Calculated properties

1. Co3PtCu3 (R3m), (11-20) surface, 6.4 Å film: vdW-DF2 net magnetic moment 0.8 μB/atom
2. cubic Cr1 Fe2 V1 (F$\bar{4}$3m, cubic), (110)-oriented surface, 8.0 Å film: DFT-PBEsol net magnetic moment 0.8 μB/atom